Compound; Symmetry; Case; Method; Remark; Result
CuIn2PS2; I-4m2; -; r2SCAN; -; net spin moment 0.00 Bohr magnetons per atom
TiGeO4; Cmmm; -; r2SCAN; -; bulk modulus B 241 GPa
CsGa2; P21/m; -; r2SCAN+rVV10; -; mean atomic volume 30.4 Å³ per atom
cubic CsPbBr3; Pm-3m; -; HSE06; -; theoretical bandgap 2.26 eV
Li2CN2; I4/mmm; -; an optimally tuned hybrid (PBE-based); -; "theoretical direct–fundamental bandgap difference (optimally tuned hybrid functional) 0.00 eV; tuned percentage of short-range HF exchange 40.4 %; spread Ω of the Wannier function used in the optimal tuning 2.75 Å²"
CoV2F9; P-3m1; -; r2SCAN; -; "shear modulus of elasticity 42 GPa; Young modulus 110 GPa"
L12 Cu3Au; Pm-3m; -; r2SCAN; -; "energy released in the reaction with solid sulfur 0.63 eV per S atom; first-step mass gain due to S uptake 11.0 %"
ScIrO4; P2/c; (100) surface plane; r2SCAN; -; γ_surf 1.06 J/m^2
Th3As2N2; R-3m; -; r2SCAN; -; mean atomic volume 22.6 Å³ per atom
Gd3YO6; Ia-3; -; HSE06; -; mean atomic volume 15.5 Å³ per atom
Ga8O5(BO4)(BO3)3; Cm; -; DD-RSH-CAM with spin-orbit coupling; -; theoretical DD-RSH-CAM minimum direct gap minus fundamental gap 0.02 eV
Cr3GeN; P-421m; -; PBEsol; the magnetic order is undecided; net spin moment 0.10 Bohr magnetons per atom